Computed values

r2SCAN+rVV10 predicts that PdCu2Bi (space group P3) has an E_f of -0.13 eV/atom. r2SCAN+U+rVV10 gives Mg2MnSnO6 (space group P-1) an E_f of -2.38 eV/atom. r2SCAN+U+rVV10 predicts that LiCu2VO4 (space group I-42m) has an E_f of -1.71 eV/atom. r2SCAN gives Y3AlN4 (space group Pmc21) an E_f of -1.82 eV/atom. r2SCAN predicts that Y2TiN2 (space group Cm) has an E_f of -1.56 eV/atom. r2SCAN gives BaYGaTe4 (space group Pnma) an E_f of -1.31 eV/atom. r2SCAN gives Ti2RuO6 (space group P42/mnm) an E_f of -2.56 eV/atom. r2SCAN predicts that PdTl (space group P213) has an E_f of -0.17 eV/atom.